With PET-OMAD-S (machine-learned potential), we obtain for Cu₅In [Pm, #6] a volume of 13.0 Å³/atom.

With r²SCAN, we obtain for a neutral vacant carbon site (VC) (site 1 of 5) in C₅Ti₃WZr [R3m, #160] (40-atom cell, μ_i = μ_i(pure element)) a formation energy E_f of 1.09 eV.

Calculations on Cu₃Fe₂Ge₆Mn [C2/m, #12] with PET-OMat-S (machine-learned potential) yield an enthalpy of formation of 0.02 eV atom⁻¹.

Calculations on osmium replacing iron (OsFe) (next to 7 Fe, 3 Ni and 4 P) in Fe₂NiP [P1, #1] (1 of 16 replaced) with HSE06 yield a density of states within about 0.4 eV of the Fermi energy of 0.316 states/eV per atom, a spin polarization P close to the Fermi level of -29.24 %, a net μ_spin per cell of 41.32 Bohr magnetons and a maximum atom-resolved spin moment of 3.123 Bohr magnetons.